Calculated properties

Within r2SCAN+rVV10, a threefold-coordinated Si atom (C_3≡Si•) near the interface of SiO$_{2}$ on polar 4H-SiC faces (0.8 Å into the 4H-SiC from interface 1, the Si face, (0001), of 4H-SiC against SiO2, total charge 0, reaction: Si-H + H′2 → Si-H′ + HH′) (remark: one path at one site in one model; an end point may not be fully relaxed; the products have a lower arrangement; the same calculation in HSE06 missed its lab check) is found to have an E$_{final}$ − [E(isolated neutral passivated site) + E(H$_{2}$, gas)] of 0.02 eV.